Computed values

Crystal	Symmetry	Method	Mean electron effective mass [electron masses]
Zr5SnN8	F-43m	DFT (PBEsol)	0.52